| formula | symmetry | theory | volume [Å³ per atom] |
|---|---|---|---|
| MgHg2F4 (magnesium mercury fluoride) | I4mm, tetragonal | r2SCAN+rVV10 | 18.0 |
| Cd3Ti4S8Cl6 | C2/m | r2SCAN+D4 | 21.9 |
| I2LaO2Y | P4mm, tetragonal | r2SCAN+rVV10 | 25.0 |
| CsScO2 (cesium scandium oxide) | R-3m, rhombohedral | r2SCAN | 16.1 |